Computed values

## ScRuSb (P-62m), 121Sb Mössbauer spectrum
r²SCAN results
mean isomer shift δ with respect to InSb: 2.71 mm/s

## yttrium gold antimonide Y2AuSb4 (P-4m2, tetragonal), 121Sb nuclear gamma resonance (NGR) spectrum
r²SCAN+rVV10 results
mean isomer shift δ with respect to InSb: -0.45 mm/s

## yttrium cobalt antimonide YCo2Sb2 (P4/nmm, tetragonal), 121Sb nuclear gamma resonance (NGR) spectrum
r²SCAN results
mean isomer shift δ with respect to InSb: 2.17 mm/s

## hafnium silver antimonide Hf10AgSb5 (I422, tetragonal), 121Sb nuclear gamma resonance (NGR) spectrum
r²SCAN results
mean isomer shift δ with respect to InSb: 2.50 mm/s

## Pb2Sb2S5 (Pnma), 121Sb Mössbauer spectrum
r²SCAN+rVV10 results
mean isomer shift δ with respect to InSb: -5.46 mm/s

## In2Sb2O5Cl2 (P-1, triclinic), 121Sb nuclear gamma resonance (NGR) spectrum
r²SCAN+rVV10 results
mean isomer shift δ with respect to InSb: -3.22 mm/s

## lanthanum gallium antimonide La8GaSb5 (I-4, tetragonal), 121Sb nuclear gamma resonance (NGR) spectrum
r²SCAN+rVV10 results
mean isomer shift δ with respect to InSb: 1.24 mm/s

## La2MnPd3Sb4 (P-4m2), 121Sb Mössbauer spectrum
r²SCAN results
mean isomer shift δ with respect to InSb: 0.74 mm/s

## Sb4S3 (R-3m), 121Sb Mössbauer spectrum
r²SCAN+rVV10 results
mean isomer shift δ with respect to InSb: -5.30 mm/s

## rhodium palladium antimonide Rh3PdSb2 (Pmc21, orthorhombic), 121Sb nuclear gamma resonance (NGR) spectrum
r²SCAN results
mean isomer shift δ with respect to InSb: 2.60 mm/s

## La2Pt4ZnSb3 (P-4m2), 121Sb Mössbauer spectrum
r²SCAN results
mean isomer shift δ with respect to InSb: 2.12 mm/s

## HfZrCo2Sb2 (Pm), 121Sb Mössbauer spectrum
r²SCAN results
mean isomer shift δ with respect to InSb: 2.97 mm/s